First-principles data

- rocksalt CrN (Fm-3m), neutral V_N, N-rich growth conditions: DFT (r2SCAN) E_form 2.2 eV